Relaxed structures from a DFT study of an As vacancy near the interface of pseudomorphic In0.5Ga0.5P on GaAs(001)

They can include metastable forms and reference structures, such as a clean host or a free molecule. Learned potentials proposed many of the starting structures, and made any amorphous part.

A periodic cell (As47Ga76In20P48, charge +2, net moment 1 μB), relaxed in r2SCAN:
191
Lattice="11.3359 0 0 0 11.3359 0 0 0 33.8213" pbc="T T T"
Ga 2.838 2.834 0.621
Ga 8.508 2.833 0.622
Ga 2.839 8.501 0.621
Ga 8.506 8.501 0.621
Ga 0.005 0.001 0.655
Ga 5.673 0 0.654
Ga 0.005 5.668 0.655
Ga 5.672 5.669 0.655
As 1.415 1.438 2.06
As 7.083 1.436 2.059
As 4.27 4.228 2.058
As 9.941 4.227 2.061
As 1.415 7.104 2.059
As 7.082 7.105 2.06
As 4.272 9.895 2.059
As 9.938 9.896 2.058
Ga 2.848 0.002 3.455
Ga 8.516 0.001 3.457
Ga 0.017 2.836 3.503
Ga 5.682 2.836 3.495
Ga 2.848 5.67 3.457
Ga 8.516 5.67 3.456
Ga 0.014 8.504 3.496
Ga 5.683 8.505 3.5
As 4.267 1.409 4.894
As 9.933 1.408 4.897
As 1.445 4.26 4.902
As 7.107 4.258 4.892
As 4.264 7.076 4.896
As 9.932 7.079 4.894
As 1.439 9.926 4.892
As 7.109 9.927 4.899
Ga 0.023 -0.001 6.321
Ga 5.692 0.007 6.322
Ga 2.867 2.836 6.322
Ga 8.523 2.838 6.315
Ga 0.021 5.675 6.322
Ga 5.692 5.67 6.32
Ga 2.854 8.505 6.314
Ga 8.528 8.507 6.321
As 1.443 1.42 7.73
As 7.115 1.423 7.74
As 4.295 4.246 7.745
As 9.943 4.252 7.731
As 1.441 7.094 7.738
As 7.113 7.085 7.734
As 4.275 9.921 7.73
As 9.95 9.918 7.744
Ga 2.86 5.664 9.146
Ga 5.701 8.51 9.145
Ga 2.866 0.009 9.153
Ga 8.537 0.011 9.165
Ga 0.026 2.835 9.151
Ga 5.723 2.841 9.184
Ga 8.534 5.672 9.161
Ga 0.032 8.508 9.175
As 4.282 1.426 10.573
As 9.958 1.431 10.585
As 7.173 4.238 10.614
As 1.439 4.252 10.562
As 4.285 7.083 10.55
As 9.954 7.078 10.585
As 7.117 9.92 10.564
As 1.44 9.951 10.585
Ga 0.03 0.044 12.033
Ga 5.711 0.011 11.978
Ga 2.824 2.812 11.981
Ga -0.001 5.618 12.004
Ga 5.727 5.685 11.958
Ga 2.884 8.524 11.954
Ga 8.534 8.507 11.986
Ga 8.627 2.85 12.09
As 7.125 1.422 13.404
As 4.295 4.225 13.36
As 1.404 7.109 13.363
As 7.139 7.065 13.398
As 4.294 9.916 13.378
As 9.936 9.938 13.403
As 1.446 1.457 13.475
As 10.11 4.204 13.582
Ga 3.11 5.93 14.562
Ga 8.553 0.04 14.841
Ga 5.691 2.814 14.816
Ga 8.533 5.617 14.821
Ga 0.025 8.539 14.813
Ga 5.735 8.526 14.777
Ga 2.875 11.319 14.797
Ga 0.393 2.944 15.217
As 4.221 1.454 16.202
As 9.984 1.483 16.236
As 7.073 4.23 16.227
As 9.902 7.128 16.191
As 4.299 7.155 16.246
As 1.402 9.939 16.222
As 7.085 9.944 16.222
Ga 2.524 2.855 17.371
Ga 5.63 0.019 17.63
Ga 8.482 2.805 17.647
Ga 5.626 5.621 17.634
Ga 2.799 8.538 17.641
Ga 8.447 8.504 17.68
Ga 11.275 11.322 17.655
Ga 11.112 5.848 17.82
P 4.022 4.287 18.791
P 1.426 1.337 18.904
P 7.108 1.334 18.944
P 1.468 6.993 18.931
P 7.093 6.981 18.942
P 4.174 10.002 18.941
P 9.819 4.302 18.98
P 9.817 9.98 18.959
In 5.551 2.84 20.278
Ga 2.808 0.017 20.36
In 11.327 2.806 20.384
Ga 2.812 5.62 20.364
Ga 8.438 5.669 20.412
In 5.636 8.495 20.374
In 11.293 8.498 20.385
Ga 8.459 11.33 20.396
P 7.13 4.21 21.743
P 4.084 1.432 21.771
P 9.753 1.421 21.783
P 1.52 4.23 21.788
P 4.081 7.074 21.761
P 9.753 7.082 21.791
P 1.526 9.907 21.764
P 7.182 9.897 21.789
In 5.633 0.001 23.192
Ga 2.806 2.827 23.223
Ga 8.447 2.824 23.199
In 5.632 5.66 23.194
In 11.307 5.656 23.207
Ga 2.804 8.488 23.206
Ga 8.472 8.497 23.228
In 11.306 11.327 23.197
P 1.508 1.407 24.619
P 7.17 1.411 24.619
P 4.107 4.242 24.624
P 9.757 4.236 24.606
P 1.508 7.08 24.619
P 7.171 7.074 24.617
P 4.104 9.908 24.609
P 9.778 9.91 24.623
In 11.304 2.829 26.044
Ga 2.811 5.663 26.041
Ga 8.476 5.66 26.038
In 5.643 8.499 26.049
Ga 2.811 11.326 26.038
Ga 8.478 11.332 26.039
In 5.646 2.83 26.058
In 11.315 8.497 26.057
P 4.114 1.395 27.459
P 9.782 1.399 27.461
P 1.509 4.254 27.456
P 7.183 4.256 27.464
P 4.115 7.068 27.46
P 9.782 7.064 27.459
P 1.516 9.924 27.464
P 7.182 9.923 27.459
Ga 2.817 2.829 28.858
Ga 8.488 2.83 28.864
In 5.654 5.667 28.912
In 11.321 5.664 28.911
Ga 2.821 8.498 28.863
Ga 8.487 8.497 28.86
In 5.655 11.333 28.911
In 11.322 11.334 28.912
P 1.538 1.437 30.304
P 7.206 1.437 30.304
P 4.108 4.219 30.3
P 9.778 4.22 30.304
P 1.538 7.104 30.303
P 7.207 7.105 30.304
P 4.111 9.888 30.304
P 9.778 9.888 30.302
In 5.663 2.834 31.743
In 11.332 2.834 31.745
Ga 2.829 5.665 31.7
Ga 8.498 5.666 31.702
In 5.664 8.502 31.744
In 11.332 8.502 31.744
Ga 2.83 11.334 31.701
Ga 8.498 11.333 31.701
P 4.19 1.325 33.15
P 9.859 1.324 33.15
P 4.19 6.992 33.148
P 1.478 4.337 33.15
P 7.146 4.337 33.151
P 9.858 6.992 33.15
P 1.478 10.005 33.151
P 7.146 10.005 33.15

A periodic cell (As47Ga76In20P48, charge -1), relaxed in r2SCAN:
191
Lattice="11.3359 0 0 0 11.3359 0 0 0 33.8213" pbc="T T T"
Ga 2.835 2.837 0.629
Ga 8.504 2.837 0.629
Ga 2.836 8.504 0.629
Ga 8.504 8.506 0.629
Ga 0.002 0.005 0.662
Ga 5.67 0.004 0.662
Ga 0.001 5.671 0.662
Ga 5.668 5.672 0.661
As 1.409 1.446 2.068
As 7.078 1.445 2.065
As 4.264 4.236 2.066
As 9.934 4.236 2.067
As 1.409 7.112 2.065
As 7.076 7.113 2.066
As 4.266 9.903 2.065
As 9.933 9.905 2.066
Ga 2.845 0.012 3.467
Ga 8.513 0.015 3.468
Ga 0.011 2.849 3.512
Ga 5.678 2.847 3.506
Ga 2.842 5.681 3.468
Ga 8.51 5.683 3.467
Ga 0.01 8.515 3.506
Ga 5.678 8.516 3.51
As 4.26 1.424 4.904
As 9.926 1.427 4.908
As 1.434 4.278 4.912
As 7.099 4.274 4.903
As 4.256 7.093 4.905
As 9.924 7.097 4.904
As 1.433 9.941 4.903
As 7.103 9.945 4.907
Ga 0.021 0.022 6.333
Ga 5.691 0.027 6.337
Ga 2.855 2.853 6.33
Ga 8.518 2.861 6.331
Ga 0.013 5.697 6.336
Ga 5.682 5.688 6.331
Ga 2.848 8.523 6.329
Ga 8.523 8.531 6.332
As 1.438 1.442 7.746
As 4.276 4.268 7.75
As 9.937 4.278 7.747
As 7.103 7.111 7.739
As 4.269 9.944 7.741
As 7.109 1.447 7.754
As 1.427 7.121 7.753
As 9.941 9.95 7.753
Ga 2.868 0.034 9.174
Ga 8.545 0.049 9.189
Ga 0.021 2.86 9.174
Ga 5.703 2.868 9.189
Ga 2.836 5.678 9.163
Ga 8.527 5.71 9.173
Ga 5.694 8.534 9.161
Ga 0.027 8.552 9.193
As 4.277 1.458 10.594
As 9.959 1.468 10.614
As 1.43 4.27 10.591
As 7.147 4.271 10.6
As 4.262 7.107 10.553
As 9.951 7.121 10.59
As 1.427 10.001 10.609
As 7.113 9.953 10.57
Ga 5.715 0.042 11.999
Ga 2.78 2.793 12.036
Ga 11.278 5.616 12.027
Ga 5.708 5.71 11.96
Ga 2.866 8.553 11.962
Ga 8.538 8.556 12.001
Ga 0.092 0.153 12.103
Ga 8.633 2.94 12.092
As 7.151 1.465 13.399
As 4.291 4.23 13.371
As 1.383 7.128 13.36
As 7.109 7.113 13.381
As 4.275 9.951 13.382
As 9.965 9.993 13.402
As 1.373 1.617 13.628
As 10.101 4.204 13.607
Ga 3.129 5.979 14.533
Ga 2.841 0.045 14.774
Ga 5.715 2.828 14.837
Ga 8.544 5.672 14.764
Ga 11.328 8.55 14.834
Ga 5.744 8.58 14.774
Ga 8.624 0.126 14.851
Ga 0.545 3.342 15.964
As 4.309 1.385 16.203
As 7.119 4.239 16.221
As 9.881 7.144 16.196
As 4.327 7.167 16.238
As 1.418 9.937 16.221
As 7.148 9.966 16.21
As 10.07 1.572 16.305
Ga 11.236 5.44 17.313
Ga 2.604 2.705 17.368
Ga 5.644 5.594 17.61
Ga 2.768 8.474 17.643
Ga 5.668 11.301 17.62
Ga 8.489 2.796 17.702
Ga 8.472 8.489 17.65
Ga 11.298 11.309 17.67
P 4.053 4.241 18.78
P 1.391 6.851 18.775
P 7.102 6.967 18.93
P 4.172 9.959 18.931
P 1.464 1.265 18.971
P 7.104 1.298 18.963
P 9.826 4.328 18.952
P 9.831 9.953 18.963
In 5.555 2.818 20.27
In 11.312 2.801 20.325
Ga 2.783 5.607 20.263
In 11.325 8.377 20.266
In 5.634 8.46 20.348
Ga 8.46 5.634 20.375
Ga 2.808 11.277 20.383
Ga 8.475 11.301 20.385
P 7.139 4.188 21.741
P 4.064 7.032 21.729
P 1.506 9.81 21.744
P 4.089 1.396 21.774
P 9.766 1.403 21.774
P 1.526 4.207 21.754
P 9.761 7.061 21.773
P 7.183 9.866 21.783
In 11.315 11.278 23.146
Ga 2.801 2.804 23.189
Ga 8.452 2.803 23.177
In 5.622 5.631 23.155
In 11.313 5.627 23.165
Ga 2.8 8.44 23.18
Ga 8.482 8.47 23.199
In 5.641 11.31 23.176
P 1.503 1.373 24.596
P 7.176 1.388 24.615
P 4.102 4.219 24.614
P 9.763 4.217 24.597
P 1.506 7.043 24.616
P 7.168 7.048 24.598
P 4.1 9.877 24.595
P 9.78 9.89 24.613
In 5.645 2.811 26.036
In 11.307 2.8 26.017
Ga 2.81 5.637 26.028
Ga 8.476 5.641 26.014
In 5.645 8.476 26.026
In 11.318 8.475 26.035
Ga 2.811 11.303 26.012
Ga 8.483 11.312 26.023
P 4.111 1.378 27.45
P 1.506 4.23 27.449
P 9.782 1.384 27.457
P 7.182 4.24 27.456
P 9.778 7.049 27.45
P 4.114 7.051 27.454
P 1.515 9.907 27.456
P 7.18 9.905 27.451
Ga 2.817 2.813 28.848
Ga 8.487 8.484 28.849
Ga 8.488 2.818 28.853
In 11.32 5.65 28.897
In 5.655 5.654 28.902
Ga 2.821 8.485 28.852
In 5.654 11.32 28.899
In 11.324 11.321 28.902
P 1.536 1.428 30.303
P 7.202 1.429 30.3
P 4.105 4.21 30.297
P 9.775 4.213 30.302
P 1.534 7.095 30.298
P 7.204 7.098 30.302
P 4.108 9.88 30.301
P 9.775 9.879 30.299
In 5.662 2.83 31.743
In 11.331 2.83 31.744
Ga 2.827 5.66 31.697
Ga 8.496 5.662 31.701
In 5.664 8.498 31.745
In 11.331 8.497 31.743
Ga 2.829 11.329 31.701
Ga 8.496 11.33 31.699
P 4.185 6.992 33.149
P 4.186 1.325 33.151
P 9.854 1.325 33.15
P 1.474 4.338 33.151
P 7.142 4.338 33.151
P 9.854 6.993 33.151
P 1.474 10.006 33.151
P 7.143 10.007 33.151

A periodic cell (As47Ga76In20P48, charge +3), relaxed in HSE06:
191
Lattice="11.3359 0 0 0 11.3359 0 0 0 33.8213" pbc="T T T"
Ga -0.001 0.001 0.639
Ga 5.668 0.001 0.639
Ga 2.833 2.835 0.606
Ga 8.501 2.835 0.606
Ga 0 5.669 0.639
Ga 5.668 5.669 0.639
Ga 2.834 8.503 0.606
Ga 8.502 8.503 0.606
As 1.406 1.44 2.04
As 7.074 1.44 2.041
As 4.261 4.232 2.041
As 9.929 4.231 2.04
As 1.407 7.107 2.04
As 7.074 7.108 2.041
As 4.261 9.9 2.041
As 9.929 9.899 2.041
Ga 2.834 0.003 3.421
Ga 8.502 0.002 3.421
Ga 2.836 5.672 3.421
Ga 8.503 5.67 3.421
Ga 5.667 2.836 3.463
Ga 11.335 2.835 3.463
Ga 0 8.504 3.463
Ga 5.669 8.505 3.463
As 4.246 1.411 4.867
As 9.913 1.411 4.868
As 1.422 4.262 4.864
As 7.09 4.262 4.865
As 4.247 7.081 4.868
As 9.914 7.08 4.867
As 1.422 9.93 4.865
As 7.09 9.93 4.867
Ga -0.001 -0.001 6.267
Ga 5.669 0.003 6.268
Ga 2.834 2.839 6.261
Ga 8.498 2.836 6.263
Ga 0.002 5.671 6.265
Ga 5.673 5.673 6.267
Ga 2.836 8.51 6.263
Ga 8.502 8.506 6.264
As 1.417 1.42 7.691
As 7.085 1.42 7.699
As 4.255 4.253 7.692
As 9.918 4.254 7.691
As 1.417 7.093 7.692
As 7.085 7.093 7.699
As 4.254 9.922 7.699
As 9.918 9.921 7.699
Ga 2.84 0.012 9.088
Ga 5.663 2.835 9.089
Ga 11.325 2.827 9.079
Ga 2.846 5.684 9.079
Ga 8.51 5.677 9.088
Ga 5.675 8.513 9.097
Ga 11.333 8.502 9.089
Ga 8.497 11.334 9.097
As 4.256 1.421 10.537
As 9.917 1.421 10.532
As 1.417 4.253 10.495
As 7.087 4.254 10.516
As 4.255 7.095 10.531
As 9.918 7.096 10.536
As 1.417 9.926 10.516
As 7.085 9.922 10.542
Ga 5.67 0.005 11.939
Ga 8.475 2.822 11.917
Ga 2.82 2.854 11.889
Ga 0.016 5.658 11.884
Ga 5.698 5.69 11.909
Ga 2.853 8.539 11.912
Ga 8.503 8.508 11.942
Ga 11.32 11.316 11.914
As 4.272 4.226 13.346
As 9.892 4.305 13.349
As 1.384 7.11 13.343
As 1.463 1.394 13.352
As 7.087 1.412 13.385
As 7.093 7.085 13.381
As 4.25 9.936 13.383
As 9.913 9.93 13.383
Ga 11.039 2.546 14.483
Ga 3.145 5.988 14.509
Ga 5.698 2.846 14.788
Ga 8.465 5.662 14.827
Ga 0.008 8.538 14.785
Ga 5.692 8.53 14.768
Ga 2.824 11.306 14.829
Ga 8.488 11.326 14.811
As 4.275 1.423 16.199
As 7.073 4.231 16.235
As 9.902 7.133 16.193
As 1.406 9.898 16.235
As 7.076 9.907 16.234
As 9.916 1.426 16.277
As 4.294 7.139 16.275
Ga 5.697 5.657 17.648
Ga 0.009 11.304 17.648
Ga 8.466 2.842 17.681
Ga 2.825 8.536 17.681
Ga 8.477 8.522 17.697
Ga 5.68 11.319 17.665
Ga 11.049 5.963 17.94
Ga 3.125 2.549 17.984
P 1.442 1.311 19.018
P 7.138 1.336 18.977
P 9.843 4.299 19.013
P 4.194 4.355 18.989
P 1.501 6.997 18.983
P 7.134 7.004 18.98
P 4.197 9.996 18.983
P 9.864 9.999 18.976
In 5.689 2.818 20.445
In 5.667 8.5 20.422
In 11.322 8.521 20.438
Ga 8.5 11.333 20.434
In 0.008 2.841 20.468
Ga 2.818 5.647 20.488
Ga 8.469 5.682 20.465
Ga 2.85 11.301 20.471
P 4.125 1.423 21.827
P 9.786 1.422 21.822
P 7.202 4.241 21.839
P 4.123 7.094 21.821
P 9.791 7.094 21.823
P 1.541 9.895 21.838
P 7.21 9.906 21.815
P 1.539 4.234 21.858
In 11.328 -0.001 23.26
Ga 2.841 2.821 23.289
Ga 8.502 2.826 23.277
In 5.657 5.671 23.266
In 11.324 5.675 23.271
Ga 2.836 8.489 23.282
Ga 8.496 8.505 23.269
In 5.673 11.327 23.255
P 1.528 1.411 24.659
P 7.196 1.414 24.656
P 4.137 4.243 24.663
P 9.799 4.244 24.658
P 1.528 7.084 24.664
P 7.197 7.088 24.653
P 4.138 9.912 24.654
P 9.802 9.912 24.655
In 5.67 2.829 26.101
In 11.334 2.831 26.098
Ga 2.832 5.663 26.087
Ga 8.497 5.667 26.082
In 5.668 8.5 26.098
In 11.333 8.503 26.1
Ga 2.834 11.329 26.084
Ga 8.501 11.333 26.082
P 4.137 1.4 27.484
P 9.805 1.401 27.484
P 1.527 4.26 27.486
P 7.196 4.263 27.486
P 4.138 7.07 27.484
P 9.804 7.07 27.484
P 1.528 9.93 27.486
P 7.196 9.93 27.485
In -0.001 -0.001 28.937
Ga 2.833 2.831 28.886
Ga 8.502 2.833 28.885
In 5.667 5.667 28.937
In 11.334 5.667 28.937
Ga 2.833 8.5 28.886
Ga 8.501 8.501 28.885
In 5.667 11.334 28.937
P 1.542 1.442 30.311
P 7.21 1.442 30.31
P 4.123 4.224 30.311
P 9.792 4.224 30.311
P 1.542 7.11 30.311
P 7.21 7.11 30.311
P 4.124 9.892 30.311
P 9.792 9.892 30.311
Ga 2.834 0 31.703
Ga 8.501 0 31.703
In -0.001 2.834 31.748
In 5.668 2.834 31.748
Ga 2.833 5.668 31.703
Ga 8.501 5.668 31.703
In 0 8.502 31.748
In 5.668 8.502 31.748
P 4.191 1.331 33.14
P 9.859 1.331 33.14
P 1.476 4.338 33.14
P 7.144 4.338 33.14
P 4.191 6.998 33.14
P 9.859 6.999 33.14
P 1.476 10.006 33.14
P 7.144 10.006 33.14

A periodic cell (As47Ga76In20P48, charge +2, net moment 1 μB), relaxed in HSE06:
191
Lattice="11.3359 0 0 0 11.3359 0 0 0 33.8213" pbc="T T T"
Ga -0.001 0.001 0.642
Ga 5.668 0.001 0.641
Ga 2.833 2.836 0.609
Ga 8.501 2.835 0.609
Ga 0 5.669 0.641
Ga 5.667 5.669 0.642
Ga 2.834 8.503 0.609
Ga 8.502 8.503 0.609
As 1.406 1.44 2.046
As 7.074 1.439 2.046
As 4.26 4.232 2.045
As 9.929 4.232 2.046
As 1.406 7.107 2.045
As 7.074 7.108 2.046
As 4.261 9.9 2.046
As 9.928 9.9 2.046
Ga 2.834 0.003 3.431
Ga 8.502 0.002 3.432
Ga 2.835 5.672 3.432
Ga 8.503 5.671 3.431
Ga -0.001 2.836 3.474
Ga 5.668 2.837 3.472
Ga 0 8.504 3.472
Ga 5.669 8.505 3.473
As 4.246 1.412 4.877
As 9.913 1.412 4.878
As 1.422 4.263 4.877
As 7.09 4.262 4.875
As 4.247 7.081 4.877
As 9.914 7.081 4.876
As 1.422 9.93 4.875
As 7.09 9.93 4.878
Ga 0 0.001 6.283
Ga 5.669 0.005 6.285
Ga 2.835 2.838 6.279
Ga 8.499 2.837 6.279
Ga 0.001 5.673 6.283
Ga 5.672 5.673 6.282
Ga 2.836 8.509 6.279
Ga 8.503 8.506 6.281
As 1.417 1.42 7.707
As 7.085 1.422 7.713
As 4.256 4.254 7.708
As 9.917 4.255 7.707
As 1.417 7.096 7.708
As 7.085 7.092 7.712
As 4.253 9.923 7.712
As 9.919 9.922 7.713
Ga 2.838 0.009 9.112
Ga 8.499 0.001 9.117
Ga 5.668 2.838 9.114
Ga 11.328 2.83 9.103
Ga 2.843 5.681 9.102
Ga 8.506 5.676 9.113
Ga 0 8.507 9.115
Ga 5.673 8.512 9.115
As 9.919 1.423 10.548
As 1.417 4.254 10.518
As 7.089 4.254 10.545
As 4.254 7.094 10.545
As 9.919 7.095 10.549
As 1.416 9.929 10.545
As 4.255 1.423 10.55
As 7.085 9.923 10.552
Ga 2.822 2.85 11.921
Ga 0.011 5.661 11.916
Ga 5.688 5.691 11.94
Ga 2.852 8.529 11.942
Ga 5.671 0.005 11.956
Ga 8.491 2.824 11.952
Ga 8.503 8.509 11.959
Ga 11.322 11.332 11.95
As 1.456 1.41 13.383
As 7.088 1.413 13.395
As 4.263 4.23 13.369
As 9.906 4.3 13.379
As 1.386 7.103 13.365
As 7.094 7.085 13.392
As 4.249 9.936 13.393
As 9.913 9.93 13.394
Ga 11.139 2.648 14.613
Ga 3.066 5.91 14.601
Ga 5.687 2.838 14.801
Ga 8.479 5.672 14.84
Ga 5.69 8.527 14.777
Ga 11.334 8.526 14.8
Ga 2.832 11.318 14.841
Ga 8.491 11.329 14.822
As 4.25 1.447 16.214
As 7.075 4.23 16.237
As 9.934 7.099 16.213
As 1.405 9.898 16.237
As 7.078 9.904 16.242
As 9.915 1.425 16.277
As 4.29 7.136 16.271
Ga 5.663 0 17.658
Ga 8.479 2.841 17.689
Ga 5.687 5.656 17.651
Ga 2.822 8.522 17.685
Ga 8.5 8.499 17.69
Ga 0.007 11.314 17.654
Ga 2.938 2.723 17.812
Ga 11.241 5.754 17.753
P 1.448 1.328 18.99
P 7.134 1.335 18.972
P 4.185 4.349 18.972
P 9.86 4.308 18.984
P 1.492 6.989 18.967
P 7.137 7.002 18.973
P 4.195 9.999 18.974
P 9.863 9.995 18.971
In 5.666 2.821 20.409
In 11.334 2.833 20.431
Ga 2.826 5.66 20.449
Ga 8.489 5.675 20.431
In 5.667 8.501 20.405
In 11.325 8.497 20.403
Ga 2.842 11.32 20.436
Ga 8.498 11.332 20.421
P 4.121 1.425 21.815
P 9.786 1.421 21.814
P 1.54 4.235 21.827
P 7.203 4.236 21.81
P 4.125 7.095 21.811
P 9.792 7.091 21.812
P 1.538 9.894 21.81
P 7.209 9.904 21.809
In 5.664 5.666 23.237
In 11.33 5.667 23.243
In 5.668 11.33 23.235
In 11.331 11.328 23.234
Ga 2.834 2.827 23.262
Ga 8.497 2.827 23.254
Ga 2.833 8.495 23.256
Ga 8.499 8.501 23.252
P 1.526 1.411 24.644
P 7.194 1.415 24.645
P 4.137 4.245 24.647
P 9.8 4.245 24.644
P 1.527 7.084 24.648
P 7.196 7.084 24.642
P 4.136 9.914 24.643
P 9.803 9.912 24.645
In 5.667 2.831 26.083
In 11.332 2.83 26.079
Ga 2.832 5.665 26.068
Ga 8.498 5.666 26.066
In 5.666 8.499 26.079
In 11.334 8.5 26.082
Ga 2.832 11.331 26.066
Ga 8.5 11.333 26.065
P 4.136 1.402 27.476
P 9.804 1.402 27.476
P 1.526 4.26 27.475
P 7.196 4.262 27.477
P 4.137 7.07 27.476
P 9.804 7.07 27.476
P 1.528 9.929 27.477
P 7.195 9.929 27.475
Ga 2.832 2.832 28.875
Ga 8.501 2.833 28.875
In 5.666 5.667 28.925
In 11.334 5.666 28.924
Ga 2.833 8.5 28.875
Ga 8.5 8.5 28.875
In 5.666 11.334 28.925
In 11.334 11.335 28.925
P 1.541 1.441 30.307
P 7.209 1.441 30.306
P 4.123 4.225 30.306
P 9.791 4.225 30.306
P 1.541 7.109 30.306
P 7.209 7.109 30.307
P 4.123 9.893 30.307
P 9.791 9.893 30.306
Ga 2.833 0 31.699
Ga 8.501 0 31.699
In -0.001 2.834 31.744
In 5.667 2.834 31.744
Ga 2.833 5.668 31.699
Ga 8.501 5.668 31.699
In -0.001 8.502 31.744
In 5.667 8.502 31.744
P 4.191 1.331 33.14
P 9.858 1.331 33.14
P 1.475 4.338 33.14
P 7.143 4.338 33.14
P 4.191 6.999 33.14
P 9.859 6.999 33.14
P 1.475 10.006 33.14
P 7.143 10.006 33.14

A periodic cell (As47Ga76In20P48, charge +1), relaxed in HSE06:
191
Lattice="11.3359 0 0 0 11.3359 0 0 0 33.8213" pbc="T T T"
Ga 5.665 0.005 0.646
Ga 11.333 0.006 0.647
Ga 2.83 2.839 0.615
Ga 8.5 2.839 0.615
Ga 5.665 5.674 0.646
Ga 11.333 5.673 0.646
Ga 2.832 8.507 0.614
Ga 8.499 8.507 0.614
As 1.401 1.45 2.056
As 7.07 1.447 2.052
As 4.256 4.241 2.053
As 9.925 4.241 2.055
As 1.402 7.115 2.052
As 7.069 7.116 2.054
As 4.257 9.908 2.054
As 9.924 9.909 2.053
Ga 2.833 0.015 3.448
Ga 8.5 0.016 3.449
Ga 2.832 5.684 3.449
Ga 8.501 5.684 3.448
Ga 5.666 2.849 3.486
Ga 11.335 2.852 3.494
Ga -0.001 8.517 3.486
Ga 5.667 8.518 3.491
As 4.244 1.429 4.893
As 9.909 1.429 4.895
As 1.419 4.285 4.9
As 7.085 4.277 4.89
As 4.241 7.097 4.894
As 9.911 7.099 4.892
As 1.418 9.946 4.89
As 7.087 9.948 4.897
Ga 0 0.023 6.308
Ga 5.669 0.029 6.314
Ga 2.836 2.858 6.308
Ga 8.497 2.859 6.308
Ga 5.668 5.691 6.307
Ga 11.335 5.704 6.317
Ga 2.832 8.528 6.306
Ga 8.505 8.529 6.309
As 1.415 1.445 7.73
As 7.081 1.451 7.745
As 4.254 4.277 7.737
As 9.917 4.278 7.73
As 1.408 7.134 7.747
As 7.084 7.113 7.729
As 4.246 9.949 7.734
As 9.919 9.951 7.74
Ga 2.834 0.037 9.15
Ga 11.332 2.861 9.142
Ga 2.827 5.698 9.136
Ga 8.507 5.704 9.143
Ga 5.672 8.537 9.135
Ga 8.508 0.038 9.155
Ga 5.669 2.87 9.165
Ga 0.004 8.564 9.176
As 4.238 1.456 10.587
As 9.927 1.459 10.588
As 1.414 4.275 10.562
As 7.111 4.277 10.585
As 4.243 7.124 10.553
As 9.922 7.122 10.573
As 1.4 10.017 10.618
As 7.082 9.954 10.566
Ga 5.685 5.721 11.945
Ga 5.668 0.035 11.977
Ga 2.779 2.838 12.002
Ga 8.536 2.867 12.026
Ga 11.309 5.66 11.968
Ga 8.509 8.55 11.976
Ga 2.845 8.569 11.954
Ga 0.011 0.134 12.085
As 7.094 1.434 13.408
As 4.274 4.244 13.369
As 1.379 7.133 13.358
As 7.073 7.131 13.382
As 4.229 9.981 13.405
As 9.923 9.966 13.409
As 9.95 4.289 13.472
As 1.363 1.618 13.594
Ga 3.093 5.959 14.555
Ga 2.777 0.037 14.823
Ga 8.537 0.055 14.84
Ga 5.704 2.865 14.817
Ga 8.482 5.717 14.796
Ga 11.31 8.526 14.819
Ga 5.689 8.574 14.779
Ga 0.085 3.23 15.204
As 4.279 1.417 16.201
As 9.971 1.491 16.247
As 7.121 4.226 16.231
As 9.951 7.057 16.215
As 1.408 9.895 16.234
As 7.121 9.911 16.229
As 4.311 7.142 16.255
Ga 0.034 5.326 17.317
Ga 5.704 5.629 17.611
Ga 11.312 11.315 17.617
Ga 8.489 2.773 17.699
Ga 2.784 8.453 17.671
Ga 8.523 8.461 17.666
Ga 5.669 11.282 17.653
Ga 3.028 2.599 17.884
P 1.424 6.817 18.792
P 4.196 4.322 18.949
P 9.876 4.285 18.909
P 1.441 1.287 18.994
P 7.117 1.288 18.974
P 7.138 6.98 18.951
P 4.176 9.947 18.951
P 9.871 9.964 18.954
In 0.008 8.374 20.273
In 5.67 2.787 20.399
In 11.309 2.825 20.389
Ga 2.785 5.642 20.368
Ga 8.521 5.639 20.361
In 5.661 8.466 20.378
Ga 2.838 11.267 20.421
Ga 8.5 11.29 20.401
P 1.514 9.811 21.745
P 4.112 1.39 21.799
P 9.787 1.391 21.791
P 1.536 4.207 21.792
P 7.219 4.215 21.773
P 4.103 7.053 21.767
P 9.799 7.059 21.772
P 7.202 9.869 21.793
Ga 2.823 2.801 23.23
Ga 8.496 2.8 23.222
In 5.658 5.635 23.187
In 11.33 5.638 23.205
Ga 2.824 8.459 23.213
Ga 8.503 8.465 23.214
In 5.667 11.301 23.212
In 11.333 11.273 23.176
P 1.515 1.371 24.608
P 7.191 1.392 24.625
P 4.134 4.221 24.619
P 9.797 4.221 24.621
P 1.522 7.056 24.625
P 7.189 7.054 24.61
P 4.124 9.882 24.615
P 9.8 9.884 24.619
In 11.33 2.799 26.045
Ga 2.83 5.642 26.041
Ga 8.493 5.643 26.038
In 5.664 8.474 26.047
Ga 2.827 11.307 26.037
Ga 8.499 11.31 26.039
In 5.663 2.811 26.057
In 11.332 8.477 26.057
P 4.129 1.383 27.456
P 9.799 1.384 27.459
P 1.521 4.236 27.452
P 7.19 4.244 27.461
P 4.133 7.053 27.458
P 9.797 7.052 27.457
P 1.522 9.91 27.461
P 7.189 9.909 27.455
Ga 2.829 2.817 28.858
Ga 8.498 2.819 28.859
In 11.332 5.649 28.903
In 5.664 5.654 28.91
Ga 2.831 8.486 28.859
Ga 8.496 8.487 28.858
In 5.664 11.32 28.905
In 11.332 11.321 28.909
P 1.536 1.432 30.297
P 7.203 1.431 30.295
P 4.118 4.215 30.296
P 9.787 4.216 30.296
P 1.535 7.097 30.294
P 7.204 7.1 30.297
P 4.119 9.884 30.297
P 9.786 9.884 30.297
In 5.665 2.83 31.738
In 11.333 2.83 31.738
Ga 2.83 5.663 31.693
Ga 8.499 5.664 31.694
In 5.666 8.498 31.738
In 11.334 8.497 31.736
Ga 2.831 11.331 31.694
Ga 8.498 11.331 31.694
P 4.186 1.331 33.139
P 9.854 1.332 33.139
P 1.47 4.338 33.139
P 7.139 4.338 33.139
P 4.186 6.999 33.138
P 9.854 6.999 33.139
P 1.47 10.006 33.139
P 7.139 10.006 33.139
